We ran HSE03 on a Cu-for-Ir substitution in MgIrGe in P4/nmm (1-in-8 replacement) and found that its density of states within about 0.4 eV of the Fermi level is 0.359 states/eV per atom.
When a neutral Sn-on-Cu antisite (next to 10 Cu and 2 Sn) in Cu8Sn in I4/mmm (27-atom supercell) is calculated with HSE06, the density of states within about 0.4 eV of the Fermi level is 0.241 states/eV per atom.
We ran rev-vdW-DF2 on a neutral vacancy on the Zn sublattice (site 1 of 2) in Sc2Zn3Si in Fmmm (36-atom supercell) and found that its density of states within about 0.4 eV of the Fermi level is 0.552 states/eV per atom.
We ran PBEsol on a Ti-for-Ta substitution in Ta2W3Mo2 in C2/m (1-in-8 replacement) and found that its density of states within about 0.4 eV of the Fermi level is 0.597 states/eV per atom.
We ran MN12-L on TiNi4Cu in F-43m and found that its density of states within about 0.4 eV of the Fermi level is 0.625 states/eV per atom.
We ran PBEsol on a neutral interstitial B atom in Ir7Si in Fm-3m (32-atom supercell) and found that its density of states within about 0.4 eV of the Fermi level is 0.718 states/eV per atom.
When BaAu2GaAl in Cmme is calculated with r²SCAN, the density of states within about 0.4 eV of the Fermi level is 0.521 states/eV per atom.
When S substituting for O (site 1 of 9) in TiO in Pm (1 in 18) is calculated with HSE06, the density of states within about 0.4 eV of the Fermi level is 0.143 states/eV per atom.
We ran SOGGA on a neutral Nb-on-Pd antisite in Zr2NbPd in P4/mmm (32-atom supercell) and found that its density of states within about 0.4 eV of the Fermi level is 1.027 states/eV per atom.
We ran r²SCAN+rVV10 on a neutral vacancy on the Al sublattice in La2Ru2Al in Immm (35-atom supercell) and found that its density of states within about 0.4 eV of the Fermi level is 0.607 states/eV per atom.
When a Cl-for-S substitution (site 2 of 3) in TaSnS3Se in P3m1 (1-in-12 replacement) is calculated with rVV10, the density of states within about 0.4 eV of the Fermi level is 0.476 states/eV per atom.
We ran rev-vdW-DF2 on a neutral Zr-on-Ti antisite (site 1 of 3) in Zr2Ti3NbN6 in Pm (24-atom supercell) and found that its density of states within about 0.4 eV of the Fermi level is 0.376 states/eV per atom.